DFT results

[r2SCAN+rVV10] Y2IrSe5 (P21/m): mean atomic volume = 22.5 Å^3/atom
[r2SCAN] VWN3 (Fddd): enthalpy of formation = -0.71 eV atom⁻¹
[HSE06] IrMgSr2O6 (I4/m, No. 87): computed electronic band gap = 1.56 eV
[r2SCAN+U] La2CuAlO6 (R-3), (21-31) surface: surface energy γ = 1.49 J/m2
[r2SCAN] HgCeRbO3 (C2/m, No. 12): crystallographic density Dx = 5.87 g/cm3, energy above the convex hull of competing phases = 138 meV/atom, energy of cohesion = 4.49 eV atom⁻¹
[r2SCAN] Sc2FeCuO5 (P-6m2, No. 187): crystallographic density Dx = 4.47 g/cm3, energy above the convex hull of competing phases = 25 meV/atom, energy of cohesion = 6.10 eV atom⁻¹
[r2SCAN] PtSi2O6 (P-1, No. 2): mean atomic volume = 12.7 Å^3/atom
[r2SCAN+rVV10] HgZnSb2 (P21/m): total magnetic moment per atom = 0.00 μB per atom